formula & case & method & remark & total intrinsic atomic orbital charge on the outer waters [e] \\
\hline
[VCl$_{5}$(H$_{2}$O)]− in water & octahedral, S = 1/2 & ωB97M-V/SMD//B3LYP-D4 with 12 explicit outer waters & - & 0.03 \\
[WO$_{2}$(C$_{6}$H$_{5}$O)(OH)$_{2}$]− in water & trigonal bipyramidal, singlet, ligand bound by 1 phenolic O; ligand, in any protonation state: phenolate & ωB97M-V/SMD//B3LYP-D4 with 12 explicit outer waters & - & -0.22 \\
[Cu(C$_{4}$H$_{5}$NO$_{4}$)(H$_{2}$O)$_{2}$]⁰(aq) & square pyramidal, doublet, ligand bound by 1 amine N and 2 carboxyl O; ligand, in any protonation state: L-aspartate & ωB97M-V/SMD//B3LYP-D4 with 12 explicit outer waters & - & -0.07 \\
aqueous species Mg(C$_{10}$H$_{12}$N$_{2}$O$_{8}$)(H$_{2}$O)²⁻ & pentagonal bipyramidal, singlet, ligand bound by 2 amine N and 4 carboxyl O; ligand, in any protonation state: ethylenediaminetetraacetate & ωB97M-V/SMD//B3LYP-D4 with 12 explicit outer waters & - & -0.53 \\
[Ga(C$_{3}$H$_{2}$O$_{4}$)$_{3}$]³⁻ dissolved in water & octahedral, singlet, ligand bound by 6 carboxyl O; ligand, in any protonation state: malonate & ωB97M-V/SMD//B3LYP-D4 with 12 explicit outer waters & - & -0.71 \\
[Ru(C$_{6}$H$_{5}$O$_{7}$)(H$_{2}$O)$_{3}$]− in water & octahedral, singlet, ligand bound by 1 alcohol OH and 2 carboxyl O, protonated at coordinated alcohol O; ligand, in any protonation state: citrate & ωB97M-V/SMD//B3LYP-D4 with 12 explicit outer waters & a structure keeps a stray imaginary mode & -0.13 \\
Ti(C$_{6}$H$_{5}$O$_{3}$)(OH)(H$_{2}$O)$_{3}$²⁺ (aq) & octahedral, singlet, ligand bound by 1 carbonyl O and 1 phenolic O; ligand, in any protonation state: maltolate & ωB97M-V/SMD//B3LYP-D4 with 12 explicit outer waters & - & 0.65 \\
[Cd(C$_{2}$H$_{4}$NO$_{2}$)(OH)(H$_{2}$O)$_{3}$]⁰(aq) & octahedral, singlet, ligand bound by 1 amine N and 1 carboxyl O; ligand, in any protonation state: glycinate & ωB97M-V/SMD//B3LYP-D4 with 12 explicit outer waters & - & -0.09 \\
[Ca(C$_{5}$H$_{7}$O$_{2}$)(OH)(H$_{2}$O)$_{3}$]⁰(aq) & octahedral, singlet, ligand bound by 2 carbonyl O; ligand, in any protonation state: acetylacetonate & ωB97M-V/SMD//B3LYP-D4 with 12 explicit outer waters & - & -0.14 \\
[Pt(NH$_{3}$)(OH)$_{4}$(H$_{2}$O)]⁰(aq) & geometry: octahedral, multiplicity: 1 & ωB97M-V/SMD//B3LYP-D4 with 12 explicit outer waters & - & -0.23 \\
aqueous [Bi(C2H3N3)2(H2O)6]³⁺ & square antiprismatic, singlet, ligand bound by 2 ring N, protonated at ring N ×2; ligand, in any protonation state: 1,2,4-triazole & ωB97M-V/SMD//B3LYP-D4 with 12 explicit outer waters & - & 0.59 \\